Calculated properties

According to PBE, ScTaInC (scandium tantalum indium carbide) (P6$_3$mc) (+0.8% biaxial strain in the (0001) plane) has a density of states within about 0.4 eV of the Fermi level of 0.310 states/eV per atom.

At the PBEsol level, As substituting for S (4-fold site) in Ag5PS4Cl2 (Amm2) (1 in 12) shows a substitution energy of 1.49 eV.

At the MACE-MPA-0 (machine-learned potential) level, intermetallic Ni$_3$AuIn$_2$ (I4mm) shows an elastic constant C44 of 9.75 GPa, a Poisson's ratio (Hill average) of 0.406, a longitudinal speed of sound in a polycrystal of 3.428 km/s, a transverse speed of sound in a polycrystal of 1.361 km/s and an elastic Debye temperature of 180.6 K.

At the PBEsol level, the (100) surface of Ni2InBi (Pmn21) (8.0 Å film) shows a mean distance to the nearest neighbour of 2.546 Å, a distance between the film's outermost nuclei of 6.333 Å and a shortest distance between two atoms of 2.471 Å.

At the AM05 level, K$_2$AuP (potassium gold phosphide) (Cmcm) (remark: doubtful: it includes the strain energy of another functional's geometry) shows a formation energy of -0.44 eV/atom.

According to r2SCAN, a Cd-for-Na substitution (Cd$_\text{Na}$) in NaIO$_2$F$_2$ (Cmcm) (1/4 substitution) (remark: doubtful) has a net spin moment of the cell of 1.001 μB.

According to PBE, a (110)-oriented ordered Hf$_{0.5}$Zr$_{0.5}$N surface (P4/mmm) (d$_{slab}$ = 6.8 Å) (remark: doubtful: it includes the strain energy of another functional's geometry) has a surface energy of 1.31 J/m2.

At the PET-OMat-S (machine-learned potential) level, In$_2$GaAlSe$_4$S$_2$ (P1) shows a bulk modulus of 63 GPa.

At the PBEsol level, a film, in (101) orientation, of intermetallic MoCo (parent-cubic {111} orientation, thickness of about 8 Å, with replacement of the outermost cobalt by rhodium) shows a work function of 5.22 eV.

According to LDA, ordered Al$_{0.5}$In$_{0.5}$ (P4/mmm) has a density of states within about 0.2 eV of the Fermi level of 0.430 states/eV per atom and a mean Fermi velocity of 14.50 10⁵ m/s.

At the PBE level, Ta$_3$CN$_2$ (Imm2) shows a density of states within about 0.4 eV of the Fermi level of 0.393 states/eV per atom.

At the LDA level, the (100) surface plane of SnHfO$_4$ (tin hafnium oxide) (Cmmm) (d$_{slab}$ = 10.2 Å) shows an ionization potential of 7.59 eV.

According to r2SCAN, NaLiTa$_2$O$_6$ (sodium lithium tantalum oxide) (R3) has a theoretical widest gap near the Fermi level of 5.057 eV and a theoretical gap between filled and empty levels of 5.057 eV.

At the LDA level, PtPdGeSi (Pmn2$_1$) shows a density of states within about 0.2 eV of the Fermi level of 0.273 states/eV per atom.

According to r2SCAN, a neutral vacancy on the Ir sublattice (V$_\text{Ir}$) in IrPdGe (iridium palladium germanide) (P4/nmm) (24-atom supercell, referenced to the pure elements) (remark: doubtful: the cell's symmetry or starting geometry may have kept it from a lower structure) has a formation energy of 0.56 eV.

At the PBEsol level, the (100) surface of B19 TiPt (Pmma) (9.3 Å film) shows a density of states within about 0.2 eV of the Fermi level of 1.231 states/eV per atom.

At the r2SCAN level, a sheet of SnGeHf2O6 shows a lattice constant a of 5.324 Å and a height between the outermost atoms of 4.248 Å.

According to rVV10, a 2D sheet of ordered In$_{0.5}$Ga$_{0.5}$Se (Cm) (3-layer) (remark: doubtful) has an electron affinity of 4.45 eV.

According to HSE06@PBE, the (100) surface of CdHgS2 (Pmn21) (8.5 Å film) has an ionization potential of 6.54 eV.

At the PBE level, the (0001) surface plane of Ni$_3$S$_2$ (nickel sulfide) (R32) (d$_{slab}$ = 14.0 Å) (remark: doubtful: it includes the strain energy of another functional's geometry) shows a surface energy of 1.20 J/m2.

According to PBE, a (11$\bar{2}$0)-oriented wurtzite InP surface (d$_{slab}$ = 6.3 Å) has an ionization potential of 5.48 eV. In the lab, InP (phase not stated) shows an ionisation energy of 5.69 eV (photothreshold).

At the SCAN level, a film, in (101) orientation, of PtS (platinum sulfide) (thickness: approx. 9 Å) shows a theoretical smallest direct gap of 0.852 eV.

According to SCAN, ScBi$_2$GaO$_6$ (scandium bismuth gallium oxide) (R3) has a theoretical widest gap near the Fermi level of 3.329 eV and a theoretical gap between filled and empty levels of 3.329 eV.

According to PBEsol, a (100)-oriented intermetallic MgSc$_2$V$_2$Cd surface (Cmmm) (d$_{slab}$ = 7.6 Å) has a density of states within about 0.2 eV of the Fermi level of 1.329 states/eV per atom.